Calculated properties

formula & space group & method & result \\
\hline
cubic Mo3Pd2N & P4132, No. 213 & DFT-r2SCAN & Mo 4d orbital occupancy per atom 5.0; mean energy of the filled molybdenum 4d states measured from the Fermi level -2.85 eV; Pd 4d orbital occupancy per atom 9.1; mean energy of the filled palladium 4d states measured from the Fermi level -3.76 eV; N 2p orbital occupancy per atom 4.0; mean energy of the filled nitrogen 2p states measured from the Fermi level -6.13 eV \\
Cs3SnSb3 & Cm & r2SCAN+rVV10 & V/N 43.9 Å3/atom \\